Computed values

TASK on r2SCAN geometries gives α-Ga2O3 (R-3c) with Ce on 1.56% of the Ga sites (6.5×10²⁰ cm⁻³) (periodic array of neutral dopants, at the undoped r2SCAN lattice, no spin-orbit coupling) (remark: not checked against measurements; dopant states pin the Fermi level, so the carrier count is an estimate) a mean energy of the second-lowest minority-spin Ce f level in the conduction band (above the valence band edge) of 7.16 eV, a bottom of the second-lowest minority-spin Ce f level in the conduction band (above the valence band edge) of 7.13 eV, a top of the second-lowest minority-spin Ce f level in the conduction band (above the valence band edge) of 7.19 eV, a filling of the second-lowest minority-spin Ce f level in the conduction band of 0.0 % and a share on Ce of the second-lowest minority-spin Ce f level in the conduction band of 70 %.